According to r2SCAN+rVV10, a surface Ir atom (bonded to 9 Ir, and to Si of the adsorbate; 0.1 Å above the adsorbate-free surface's top heavy atom) beside the adsorbed product of the step SiHMe3 → SiMe3* + H* on clean Ir(111) surface (coverage 0.98 per nm²) (remark: the product may have lower forms) has a length of the shortest iridium–iridium bond of 2.70 Å, a length of the longest iridium–iridium bond of 2.78 Å and a distance from surface Ir to the bonded Si atom of the adsorbate of 2.42 Å.